Calculated properties

When a Pt-for-Al substitution (Pt_{Al}) in sapphire (Al2O3) (charge +2, spin 1/2, about C1 symmetry, nucleus: Al with 6 O at 1.84 to 1.97 Å, 3.35 Å from the atom with the most spin) is calculated with r2SCAN on HSE06 geometries (remark: the isotropic part lacks core polarization), the isotropic ²⁷Al HFCC is -8.60 MHz and the axial part b of the aluminum-27 hyperfine interaction (A∥ = A_iso + 2b) is 0.45 MHz.
When Ta on Al's site in wurtzite AlN in P63mc (charge +1, spin 1/2, about Cs symmetry, nucleus: Al with 4 N at 1.86 to 1.90 Å, 3.2 Å from the atom with the most spin, mean of 2 alike) is calculated with HSE06 (remark: the isotropic part lacks core polarization), the isotropic ²⁷Al HFCC is 21.7 MHz and the axial part b of the aluminum-27 hyperfine interaction (A∥ = A_iso + 2b) is 1.69 MHz.